First-principles data

α-cristobalite SiO2(101) slab with 4.9 single Si–OH groups per square nanometer of surface, reaction O-AlMe(OiPr)* + N2O → O-Al(OMe)(OiPr)* + N2 (oxidant's insertion; following O-H* + AlMe2(OiPr) → O-AlMe(OiPr)* + CH4; the grafted Al is bonded to one O and one OH of the surface), 1.63 nm² cell; transition-state theory on RPBE//r2SCAN+rVV10 (remark: not checked against measurements); log10 of the rate of crossing the barrier in s⁻¹ (from the gas at 1 Torr, per free site, 100 °C): -24.0; log10 of the rate of crossing the barrier in s⁻¹ (from the gas at 1 Torr, per free site, 200 °C): -18.3; log10 of the rate of crossing the barrier in s⁻¹ (from the gas at 1 Torr, per free site, 300 °C): -14.6; log10 of the rate of crossing the barrier in s⁻¹ (from the gas at 1 Torr, per free site, 400 °C): -12.0
4H-SiC (space group P63mc, No. 186), B substitutional on C paired with a vacant Si site (BC–VSi), on the hexagonal site of Si and the quasi-cubic site of C, net spin 2 μB at charge -1 and 1 μB at charge -2; DFT-r2SCAN (remark: the same atoms are lower as another defect); mass-weighted displacement ΔQ between the charge states (-1/-2): 0.75 amu^½ Å; largest displacement of an atom between the charge states (-1/-2): 0.06 Å
M-phase (P21/c) HfO2 (-111) film with 6 layers of metal ions and vacuum on both sides, with 2 H2O taken up on each face per 44 Å² cell; r2SCAN+rVV10 (remark: not checked against measurements); energy relative to the bulk monoclinic (P21/c) phase and free H2O at 0 K: 79.8 meV per cation
AlN, C substitutional on N paired with a C substitutional on N (CN–CN), charge +1, spin 1/2, about Cs symmetry, nucleus: Al with 2 N at 1.82 Å and 2 C at 1.87 to 1.97 Å, 1.87 Å from the atom with the most spin; DFT-HSE06 (remark: this charge is never the stable one; the isotropic part lacks core polarization); isotropic ²⁷Al hyperfine coupling a: -13.1 MHz; axial ²⁷Al hyperfine coupling b (A∥ = a + 2b): -0.87 MHz